Calculated properties

Compound & Space group & Case & Functional & Remark & Result \\
\hline
FeGe2F6 & P-1 & -1% biaxial strain in the (001) plane & optPBE-vdW & - & largest local spin magnetic moment μ$_{spin}$ 3.647 μ_B \\
LiNbO2 & P63/mmc & -3% uniaxial strain along [1-100] & LDA (VWN) & - & calculated VBM–CBM gap 1.47 eV \\
BaLaCuS2Se & Cmcm & +3% biaxial strain in the (100) plane, other dimensions held & r²SCAN & - & calculated minimum direct band gap 1.543 eV \\
Zr4GaPbC2 & P-6m2 & - & r²SCAN & - & ρ$_{calc}$ 7.756 g cm⁻³; mean NN distance 2.499 Å; lattice parameter a 3.371 Å; c-axis length 14.48 Å; mean distance d$_{avg}$ of the 12 nearest atoms from the Pb site 3.273 Å \\
SrIr2Si2 & I4/mmm & +3% uniaxial strain along [100] & HSEsol & - & density of states within about 0.2 eV of the Fermi energy 0.205 states/eV per atom \\
W$_{2}$TaB$_{4}$ & Immm, No. 71 & shear strain of +2.25% between the [100] and [010] directions & GGA-PBEsol & - & calculated VBM–CBM gap 0.00 eV \\
Li3AgCl4 & R3m & - & WC & doubtful: it includes the strain energy of another functional's geometry & formation enthalpy -1.48 eV atom⁻¹ \\
FeMnRb$_{2}$C$_{6}$N$_{6}$ & Fm$\bar{3}$m, No. 225 & +1% uniaxial deformation along [111] & HSE & - & largest local spin magnetic moment μ$_{spin}$ 0.869 μ_B \\
HoIn2O4Cl & P4/mmm & - & SevenNet-0 (machine-learned potential) & without LO-TO splitting & maximum zone-center phonon frequency (no LO-TO splitting) 551 cm-1 \\
Cd$_{2}$Cu$_{2}$Ba$_{2}$O$_{5}$ & C2/m, No. 12 & - & SevenNet-0 (machine-learned potential) & - & bulk modulus B$_{0}$ 78 GPa \\
Pd$_{12}$Pt$_{3}$Fe & P4/mmm, No. 123 & at p = 2.5 GPa & GGA-PBEsol & - & lattice parameter a 3.852 Å; c-axis length 15.43 Å; ρ$_{calc}$ 13.91 g cm⁻³; mean NN distance 2.703 Å; min. Pd–1NN distance 2.669 Å; longest Pd bond length in the first coordination shell 2.770 Å \\
FeAcLiH$_{6}$ & P3m1, No. 156 & -1.5% uniaxial deformation along [0001] & B3LYP & - & calculated VBM–CBM gap 3.12 eV \\
V$_{2}$PtGe$_{4}$ & R$\bar{3}$m, No. 166 & - & GGA-PBEsol & doubtful: it relaxed to a cell whose proportions differ from the given one's by over 8% & formation enthalpy -0.17 eV atom⁻¹ \\
InCl$_{3}$ & - & 2D sheet, cell parameters taken from InBr$_{3}$ & GGA-PBEsol & doubtful & directional harmonic mean hole mass ⟨1/m$_{h}$*⟩⁻¹ 5.707 m_0 \\
Ta$_{2}$FeBa$_{3}$O$_{9}$ & P$\bar{3}$m1, No. 164 & (0001) in-plane biaxial strain of +1.5% & r²SCAN & - & lattice parameter a 5.861 Å; c-axis length 7.033 Å; ρ$_{calc}$ 7.728 g cm⁻³; mean NN distance 2.169 Å; longest Ta bond length in the first coordination shell 2.096 Å; out-of-plane strain ε$_{⊥}$ for the (0001) orientation -1.179 % \\
VGa$_{2}$Mn$_{3}$O$_{8}$ & C2/m, No. 12 & - & r²SCAN & - & largest local spin magnetic moment μ$_{spin}$ 4.430 μ_B \\
C$_{6}$H$_{8}$N$_{2}$ & P2$_{1}$/c, No. 14 & at p = 6 GPa & evGW0@r²SCAN & - & calculated VBM–CBM gap 4.86 eV \\
ordered Cs$_{0.5}$Rb$_{0.5}$BaP & P$\bar{4}$m2, No. 115 & - & r²SCAN & - & atomic volume 40.6 A^3/atom \\
Ti$_{3}$NO$_{2}$ & P$\bar{3}$m1, No. 164 & - & MACE-MPA-0 (machine-learned potential) & - & atomic volume 9.8 A^3/atom \\
Pt$_{8}$Pd$_{2}$CoMn & I4mm, No. 107 & - & MACE-MPA-0 (machine-learned potential) & - & isotropic shear modulus μ (Hill approximation) 65.84 GPa; Young's modulus (Voigt–Reuss–Hill average) 179.6 GPa; c$_{11}$ 277.6 GPa; c$_{12}$ 196.0 GPa; c$_{13}$ 189.4 GPa; c$_{33}$ 277.6 GPa \\
TlGaO2 & Ima2 & - & r²SCAN & - & formation enthalpy -1.59 eV atom⁻¹ \\
Au$_{11}$Mn$_{3}$ & C2/m, No. 12 & - & SevenNet-l3i5 (machine-learned potential) & - & lowest zone-center optical phonon frequency (negative if imaginary) 17.88 cm-1 \\
GeSi$_{5}$ & P$\bar{3}$m1, No. 164 & -1% uniaxial deformation along [0001] & Tersoff (force field) & - & elastic strain energy 1.058 meV/atom; uniaxial stress σ (positive in tension) -1.655 GPa \\
GdSCl & P4/nmm & - & MACE-MPA-0 (machine-learned potential) & - & atomic volume 21.8 A^3/atom \\
A-type Dy$_{2}$O$_{3}$ & - & cell parameters taken from Pm$_{2}$O$_{3}$ & GAM & doubtful: the cell isn't fully relaxed & density of states within about 0.2 eV of the Fermi energy 3.570 states/eV per atom; spin polarisation in the vicinity of the Fermi level -100 %; largest local spin magnetic moment μ$_{spin}$ 4.665 μ_B \\
Sc$_{3}$Mg$_{5}$ & Cmmm, No. 65 & - & HSE & - & formation enthalpy -0.04 eV atom⁻¹ \\
Zn$_{4}$CoNb$_{5}$ & P4/mmm, No. 123 & cell parameters taken from Hf$_{5}$CoZn$_{4}$ & GGA-PBEsol & - & c$_{44}$ 59.84 GPa; largest local spin magnetic moment μ$_{spin}$ 1.288 μ_B \\
Ga$_{2}$In$_{4}$Te$_{3}$Se$_{3}$ & P3m1, No. 156 & - & HSE06+D3 & - & calculated minimum direct band gap 1.014 eV \\
UGeO4 & I41/amd & - & GGA-PBEsol & doubtful & density of states within about 0.4 eV of the Fermi energy 0.932 states/eV per atom; spin polarisation in the vicinity of the Fermi level 97.45 %; largest local spin magnetic moment μ$_{spin}$ 1.624 μ_B \\
SnZrMoSe$_{6}$ & P312, No. 149 & - & vdW-DF-cx & doubtful: it includes the strain energy of another functional's geometry & formation enthalpy -0.68 eV atom⁻¹ \\
Cu2CrGaO4 & P-3m1 & spins parallel & PBEsol+SOC & - & magnetic moment 0.37 μ_B/atom \\
PbSiC3 & R3m & - & LDA & - & density of states within about 0.2 eV of the Fermi energy 0.290 states/eV per atom \\